| Formula | Space group | Case | Method | E(ε) − E(0) [meV per atom] | Mean biaxial stress (tension positive) [GPa] |
|---|---|---|---|---|---|
| cubic cadmium monosulfide | F-43m, No. 216 | (111) biaxial strain, ε = +1% | revPBE+D3(BJ) | 1.212 | 0.894 |
| rock-salt BaS | Fm-3m | +1.6% biaxial strain in the (001) plane | PET-OMat-S+D3(BJ) (machine-learned potential) | 5.439 | 1.595 |